DFT results

Within r²SCAN+rVV10 shifted to the HSE06 gap, K₂LiTmCl₆ in P2₁/c, #14 is found to have a RI (long-wavelength limit) of 1.68, a high-frequency dielectric constant ε∞ of 2.83, an index of refraction at 589 nm of 1.70, a birefringence in the long-wavelength limit of 0.003, a birefringence (λ = 589 nm) of 0.003 and an Abbe number Vd of 46.

C₁₉H₁₅N₃O₂ in P-1, #2 was studied in r²SCAN+rVV10 shifted to the HSE06 gap, where its RI (long-wavelength limit) equals 1.90, its high-frequency dielectric constant ε∞ equals 3.60, its index of refraction at 589 nm equals 2.03, its birefringence in the long-wavelength limit equals 0.470, its birefringence (λ = 589 nm) equals 0.601 and its direct absorption onset at α = 1 μm⁻¹ equals 2.69 eV.

Pu(BH₄)₃ in Fm-3c, #226 was studied in r²SCAN shifted to the HSE06 gap, where its RI (long-wavelength limit) equals 1.60, its high-frequency dielectric constant ε∞ equals 2.54, its index of refraction at 589 nm equals 1.62, its Abbe number Vd equals 27, its direct absorption onset at α = 1 μm⁻¹ equals 3.46 eV and its calculated blueshift of the absorption onset from the bandgap equals 0.26 eV.

Within r²SCAN+rVV10 shifted to the HSE06 gap, LaAuTeS in Pbcm, #57 is found to have a RI (long-wavelength limit) of 3.36, a high-frequency dielectric constant ε∞ of 11.3, an index of refraction at 589 nm of 4.12, a birefringence in the long-wavelength limit of 0.275, a birefringence (λ = 589 nm) of 0.618 and a direct absorption onset at α = 1 μm⁻¹ of 1.68 eV.

Within r²SCAN+rVV10 shifted to the HSE06 gap, KFe₄HC₁₃O₁₃ in Cc, #9 is found to have a RI (long-wavelength limit) of 2.02, a high-frequency dielectric constant ε∞ of 4.06, an index of refraction at 589 nm of 2.15, a birefringence in the long-wavelength limit of 0.126, a birefringence (λ = 589 nm) of 0.221 and a direct absorption onset at α = 1 μm⁻¹ of 2.70 eV.

K₂AuOH in P2₁/m, #11 was studied in r²SCAN shifted to the HSE06 gap, where its RI (long-wavelength limit) equals 1.98, its high-frequency dielectric constant ε∞ equals 3.91, its index of refraction at 589 nm equals 2.15, its birefringence in the long-wavelength limit equals 0.149, its birefringence (λ = 589 nm) equals 0.288 and its Abbe number Vd equals 6.6.

Within r²SCAN+rVV10 shifted to the HSE06 gap, C₁₂H₈Br₂MnN₄ in Pnnm, #58 is found to have a RI (long-wavelength limit) of 1.78, a high-frequency dielectric constant ε∞ of 3.15, an index of refraction at 589 nm of 1.83, a birefringence in the long-wavelength limit of 0.319, a birefringence (λ = 589 nm) of 0.361 and an Abbe number Vd of 17.

Within r²SCAN+rVV10 shifted to the HSE06 gap, tunisite (NaCa₂Al₄(CO₃)₄(OH)₈Cl) is found to have a RI (long-wavelength limit) of 1.58, a high-frequency dielectric constant ε∞ of 2.51, an index of refraction at 589 nm of 1.60, a birefringence in the long-wavelength limit of 0.036, a birefringence (λ = 589 nm) of 0.037 and an Abbe number Vd of 71. In the lab, it shows a refractive index of 1.573 (tunisite, at 589 nm, in the basal plane).

Within r²SCAN shifted to the HSE06 gap with spin–orbit coupling, CsKPbCl4 in I4mm is found to have a RI (long-wavelength limit) of 1.80, a high-frequency dielectric constant ε∞ of 3.23, an index of refraction at 589 nm of 1.90, a birefringence in the long-wavelength limit of 0.052, a birefringence (λ = 589 nm) of 0.121 and a direct absorption onset at α = 1 μm⁻¹ of 2.55 eV.

Within r²SCAN shifted to the HSE06 gap, Ag₃Sc(AsO₄)₂ in C2/m, #12 is found to have a RI (long-wavelength limit) of 1.95, a high-frequency dielectric constant ε∞ of 3.79, an index of refraction at 589 nm of 1.99, a birefringence in the long-wavelength limit of 0.036, a birefringence (λ = 589 nm) of 0.039 and an Abbe number Vd of 27.

LaCuSe2 in P3m1 was studied in r²SCAN+rVV10 shifted to the HSE06 gap, where its RI (long-wavelength limit) equals 2.78, its high-frequency dielectric constant ε∞ equals 7.72, its index of refraction at 589 nm equals 3.14, its birefringence in the long-wavelength limit equals 0.010, its birefringence (λ = 589 nm) equals 0.002 and its direct absorption onset at α = 1 μm⁻¹ equals 2.53 eV.

Within r²SCAN+rVV10 shifted to the HSE06 gap, C₆H₄Cl₂MnN₂ in P2₁/c, #14 is found to have a RI (long-wavelength limit) of 1.71, a high-frequency dielectric constant ε∞ of 2.94, an index of refraction at 589 nm of 1.75, a birefringence in the long-wavelength limit of 0.314, a birefringence (λ = 589 nm) of 0.346 and an Abbe number Vd of 28.

SrMnZrN3 in P21/m was studied in r²SCAN shifted to the HSE06 gap, where its RI (long-wavelength limit) equals 2.77, its high-frequency dielectric constant ε∞ equals 7.65, its index of refraction at 589 nm equals 3.63, its birefringence in the long-wavelength limit equals 0.639, its birefringence (λ = 589 nm) equals 1.687 and its direct absorption onset at α = 1 μm⁻¹ equals 1.99 eV.

InPF₆ in R-3m, #166 was studied in r²SCAN shifted to the HSE06 gap, where its RI (long-wavelength limit) equals 1.55, its high-frequency dielectric constant ε∞ equals 2.42, its index of refraction at 589 nm equals 1.58, its birefringence in the long-wavelength limit equals 0.010, its birefringence (λ = 589 nm) equals 0.013 and its Abbe number Vd equals 34.

Within r²SCAN shifted to the HSE06 gap with spin–orbit coupling, Ca3BiSb in Pmmn is found to have a RI (long-wavelength limit) of 3.14, a high-frequency dielectric constant ε∞ of 9.84, an index of refraction at 589 nm of 3.90, a birefringence in the long-wavelength limit of 0.132, a birefringence (λ = 589 nm) of 0.364 and a direct absorption onset at α = 1 μm⁻¹ of 1.46 eV.

Li2ScAlS4 in Imma was studied in r²SCAN shifted to the HSE06 gap, where its RI (long-wavelength limit) equals 2.42, its high-frequency dielectric constant ε∞ equals 5.87, its index of refraction at 589 nm equals 2.56, its birefringence in the long-wavelength limit equals 0.042, its birefringence (λ = 589 nm) equals 0.067 and its Abbe number Vd equals 12.